First-principles data

| Formula | Space group | System | Functional | Remark | Result |
|---|---|---|---|---|---|
| interstitial H in the near-interface region of the SiO2/GaN(1-100) system | - | d = 0.9 Å from interface 2 into a-SiO2, bonding: 1 O (q = +1), 1 Si (q = -1) | HISS | one site in one model; its depth differs with its charge; the same calculation in HSE06 missed its lab check | (+1/-1) charge transition level above the VBM of GaN 3.52 eV |
| CO adsorbed on Al/Cu-terminated θ-CuAl2(101) | - | - | RPBE//rev-vdW-DF2 | the same calculation in rev-vdW-DF2 missed its lab check | adsorption energy, with more negative values meaning stronger binding -0.06 eV; ΔE_form with CH4, H2O and H2 gases as the energy reference 2.66 eV |
| R3m InGaZnO4 with S substituted for 1.56% of the O atoms (7.7×10²⁰ cm⁻³) | - | layered crystal, Ga and Zn never sharing a layer, neutral dopant supercell, 3m site bonded to 1 Ga and 3 Zn, cell not relaxed after doping (undoped r2SCAN lattice), no spin-orbit | r2SCAN | the same calculation in HSE06 missed its lab check; another form is close in energy, and other methods may prefer it | calculated doped-minus-undoped band gap difference using the host-like band edges -0.153 eV |
| α-quartz silicon dioxide | P3221 | P_Si–Sn_Si center, charge 0, C1 symmetry, atom: the defect's P, with 4 O as neighbours | r2SCAN | - | single-atom spring constant k_max along the stiffest direction with all other atoms clamped 75.4 eV/Å²; on-site force constant along the intermediate principal axis (all other atoms fixed) 61.8 eV/Å²; minimum principal value of the onsite force-constant tensor Φii (all other atoms clamped) 59.1 eV/Å² |
| pristine (0001) facet of β-phase Si3N4 | - | surface Si atom (bonded to 3 N, and to N of the adsorbate; 0.4 Å below the adsorbate-free surface's top heavy atom) beside intact adsorbed N2, adsorption density 0.67 nm⁻² | HSE06 ΔSCF on r2SCAN+rVV10 geometries | its lab check passed, but had no case like this; the surface is metastable, as it has a lower form | Si 2p3/2 BE (vs. E_vac of the adsorbate-free surface, one-point calibration to experiment) 107.62 eV; XPS chemical shift of Si 2p3/2 from the substrate component 0.81 eV |
| solid K4(OSiMe3)4 | - | molecular solid crystallizing in F-43c, primitive cell containing 2 formula units | rev-vdW-DF2 | - | mass density 1.284 g/cm^3; lattice constant 17.447 Å; lowest zone-center optical phonon frequency 35 1/cm |
| RuTi | Pm-3m | O trapped at a vacancy of Ru, O next to 1 Ru and 4 Ti, including the vacancy's formation, O taken from H2O with release of H2, removed Ru referred to the pure element | RPBE on rescaled r2SCAN geometries | not checked against measurements | heat of solution without zero-point correction 1.47 eV; solution energy with zero-point vibrational energy (ZPVE) evaluated at the r2SCAN level 1.26 eV |
| AlN(10-10), with one NH2 on each top Al and one H on each top N | - | band of the twist of NH2 bonded to Al and Hf (mixed with the bend of NH bonded to three Al; wag of NH2 bonded to Al and Hf; one mode per cell) at the reacting site after the step N-H* + HfCl4 → N-HfCl3* + HCl, 0.9 nm² cell | PBEsol | not checked against measurements; the product may have lower forms; rough, from few k-points | IR intensity per cell summed over both in-plane directions 22 km/mol |
| AlClI2 adsorbed on Al-terminated NiAl(100) | - | - | optB88-vdW//rev-vdW-DF2 | the same calculation in rev-vdW-DF2 missed its lab check on binding energies; some starts fell apart, so it may be short-lived | harmonic Gibbs free energy of adsorption at 10 Pa and 200 °C -1.76 eV; harmonic Gibbs free energy of adsorption at 10 Pa and 300 °C -1.50 eV; harmonic Gibbs free energy of adsorption at 10 Pa and 400 °C -1.24 eV |
| baddeleyite-type hafnium dioxide | - | Al_Hf–Li_i center, charge +1, spin 1/2, about C1 symmetry, nucleus: O with 3 Hf at 2.09 to 2.17 Å and 1 O at 2.17 Å, 2.17 Å from the atom with the most spin | HSE06 | - | a_iso(¹⁷O) -71.9 MHz; ¹⁷O dipolar hyperfine coupling T (A∥ = a_iso + 2T) -73.2 MHz; ¹⁷O NQCC -6.29 MHz; asymmetry parameter of the electric-field-gradient (EFG) tensor 0.23; ∫(ρ↑ − ρ↓) dV over the atom's Voronoi cell 0.442 electrons; local s-channel spin population (PAW-sphere projection) 0.012 electrons |
| initially bare Ru(10-10), after adsorbing 13.1 Cl per nm² | - | removal of one surface atom as RuCl4(g), 0.92 nm² cell | r2SCAN+rVV10 | not checked against measurements; a rebuilt layer, which a real surface needn't reach; an upper bound; r2SCAN+rVV10's magnetism here may be an artefact | ΔE_removal at the most favorable site found, with any ligands drawn from the surface 0.91 eV |
| P21/c HfO2 with 3.12% of the cations replaced by Ba and 6.25% by Ta | - | zero external stress, random alloy modelled by one Hf29Ta2BaO64 SQS | HSE06 on r2SCAN+rVV10 geometries | not checked against measurements | energy relative to the polar orthorhombic Pca2_1 phase -59.1 meV per formula unit |
| O vacancy with added NH near the interface of orthorhombic HfO2(100) on amorphous SiO2 | - | orthorhombic HfO2 side, distance to interface 1 = 0.3 Å | TASK | one site in one model; a metastable level in HSE06; the passivant doesn't stay bonded at the defect; a nearby site is lower; a lower state of another sort isn't counted; includes a wider rearrangement of the stack; its depth differs with its charge; the same calculation in HSE06 missed its lab check | Et − EV (+3/+2, o-HfO2) 1.78 eV |
| the reaction 5 Mo((CH3)3CN)2(N(CH3)2)2(g) + 3 SiH3CH3(g) → Mo5Si3(s) + 10 CH3C(CH2)CH3(g) + 3 CH3NCH2(g) + 17 HCN(g) + 28 H2(g) | - | - | RPBE//rev-vdW-DF2 | this method missed its lab check, putting depositions too far uphill | reaction energy (electronic) 32.15 eV; ΔrG at 200 °C, pi = 1 bar for every gas -8.49 eV; ΔrG at 300 °C, pi = 1 bar for every gas -15.49 eV; ΔrG at 400 °C, pi = 1 bar for every gas -22.54 eV |
| In-for-P substitution near the interface of pseudomorphic In0.5Ga0.5As on InP(001) | - | 8.1 Å into the InP from interface 1, site bonded to 4 In | HISS | one site in one model; the same calculation in HSE06 missed its lab check | (+1/0) charge transition level above the VBM of In0.5Ga0.5As 0.25 eV; (0/-1) charge transition level above the VBM of In0.5Ga0.5As 0.60 eV |
| interstitial boron beneath the stepped Ir(211) surface | - | 1.4 × 10¹⁴ B atoms/cm², most stable position in the 2.15–4.3 Å depth range | rev-vdW-DF2 | - | greatest distance moved by a host atom 0.20 Å; lattice distortion energy of the host 1.02 eV |